Simulation summary

rutile GeO2 [P42/mnm], Ru on Ge's site, charge 0, spin 1, about D2h symmetry, nucleus: Ge with 6 O at 1.86 to 1.92 Å, 2.91 Å from the atom with the most spin, mean of 2 alike by HSE06 (remark: the isotropic part lacks core polarization) → principal HFCC A(⁷³Ge), smallest in magnitude 2.93 MHz, intermediate-magnitude principal value of the ⁷³Ge hyperfine tensor 3.07 MHz, principal ⁷³Ge HFCC of greatest magnitude 3.23 MHz
zinc-blende SiGe [F-43m], Y on Si's site, an ordered alloy, charge 0, spin 1/2, about Cs symmetry, nucleus: Ge with 4 Si at 2.40 to 2.42 Å, 3.24 Å from the atom with the most spin by HSE06 (remark: sensitive to the k-mesh; rough, as it's sensitive to the k-mesh; the isotropic part lacks core polarization) → principal HFCC A(⁷³Ge), smallest in magnitude -11.1 MHz, intermediate-magnitude principal value of the ⁷³Ge hyperfine tensor -11.6 MHz, principal ⁷³Ge HFCC of greatest magnitude -14.4 MHz